DFT results

Calculations on HfZrMo2O8 (space group C222) with SCAN yield a density of states within about 0.4 eV of the Fermi level of 0.235 states/eV per atom, a spin polarisation near the Fermi level of 93.84 % and a largest spin moment on one atom of 1.781 μB.
With RPBE, we obtain for Nb2Mo2Ge3Si5 (space group Amm2) a density of states within about 0.4 eV of the Fermi level of 0.305 states/eV per atom.
Calculations on Ca2Cu (space group Pnma) (+3.6% uniaxial strain along [100]) with PBE+D3(BJ) yield a density of states within about 0.4 eV of the Fermi level of 0.790 states/eV per atom, an energy relative to the unstrained cell of 3.397 meV/atom and a uniaxial stress, positive in tension of 0.870 GPa.
Calculations on orthorhombic indium(III) antimonide (InSb) (space group No. 59) with PBE+D3(BJ) yield a density of states within about 0.4 eV of the Fermi level of 0.452 states/eV per atom.
With PBEsol, we obtain for monoclinic ordered In1.5Al0.5BN3 (space group No. 8) a density of states within about 0.4 eV of the Fermi level of 0.081 states/eV per atom.
Calculations on orthorhombic Co4Fe3Ni5 (space group No. 25) (under +3.6% shear between [001] and [010]) with PBEsol yield a density of states within about 0.4 eV of the Fermi level of 0.891 states/eV per atom, a spin polarisation near the Fermi level of -45.14 %, a largest spin moment on one atom of 2.735 μB, an energy relative to the unstrained cell of 6.385 meV/atom and a shear stress of 5.465 GPa.
With PBE+D3(BJ), we obtain for monoclinic ordered NbS1.5Se0.5 (space group No. 6) (remark: doubtful) a density of states within about 0.4 eV of the Fermi level of 0.671 states/eV per atom.
Calculations on L12 MnPt3 (space group No. 221) (alternating spin-up and spin-down (110) planes) with PBEsol yield a density of states within about 0.4 eV of the Fermi level of 0.872 states/eV per atom and a largest spin moment on one atom of 3.773 μB. Experimentally, MnPt3 (Cu3Au type, Pm-3m) has an ordered moment of 3.6 μB (for Mn, 77 K, atomically ordered).
Calculations on orthorhombic Bi2Y (space group No. 64) with LAK yield a density of states within about 0.4 eV of the Fermi level of 0.354 states/eV per atom.
Calculations on Ti3VO8 (space group P-4m2) (at 5 GPa) with RPBE yield a density of states within about 0.4 eV of the Fermi level of 0.232 states/eV per atom, a spin polarisation near the Fermi level of 91.63 % and a largest spin moment on one atom of 0.955 μB.
With LDA, we obtain for orthorhombic FeMnNi2P2 (space group No. 31) (under uniaxial strain of -1% in the [100] direction) a density of states within about 0.4 eV of the Fermi level of 0.725 states/eV per atom, a spin polarisation near the Fermi level of -49.56 % and a largest spin moment on one atom of 2.409 μB.
With r²SCAN, we obtain for monoclinic IrO4Ru (space group No. 14) a density of states within about 0.4 eV of the Fermi level of 0.554 states/eV per atom.